DFT results

Q: What does r2SCAN on HSE06 geometries give for a native nitrogen interstitial in c-BN (charge +1, spin 1, about D2d symmetry, nucleus: B with 4 N at 1.56 to 1.59 Å, 3.85 Å from the atom with the most spin, mean of 4 alike) (remark: in a test radical the isotropic part was over 25% off the all-electron value)?
A: The ¹¹B isotropic HFCC is -0.30 MHz and the b(¹¹B) (A∥ = a + 2b) is 0.33 MHz.

Q: What does HSE06 hybrid DFT give for a boron dopant on an aluminum site in w-AlN (charge +1, spin 1/2, about Cs symmetry, nucleus: B with 3 N at 1.53 Å, part of the defect, 2.7 Å from the atom with the most spin) (remark: in a test radical the isotropic part was over 25% off the all-electron value)?
A: The ¹¹B isotropic HFCC is -0.32 MHz and the b(¹¹B) (A∥ = a + 2b) is 0.76 MHz.

Q: What does HSE06 hybrid DFT give for a pair made of a carbon dopant on a silicon site and a boron dopant on a silicon site in low quartz (SiO2) (charge 0, spin 1/2, about C1 symmetry, nucleus: B with 3 O at 1.36 to 1.37 Å, part of the defect, 3.97 Å from the atom with the most spin) (remark: in a test radical the isotropic part was over 25% off the all-electron value)?
A: The ¹¹B isotropic HFCC is 0.00 MHz and the b(¹¹B) (A∥ = a + 2b) is 0.37 MHz.

Task: estimate the HSE06 hybrid DFT result for a pair made of iron in an interstitial position and a substitutional boron dopant in diamond cubic Si (charge 0, spin 3/2, about C3v symmetry, nucleus: B with 4 Si at 2.07 to 2.13 Å and 1 Fe at 2.26 Å, part of the defect, 2.26 Å from the atom with the most spin) (remark: in a test radical the isotropic part was over 25% off the all-electron value).
Answer: ¹¹B isotropic HFCC -4.98 MHz and b(¹¹B) (A∥ = a + 2b) 0.99 MHz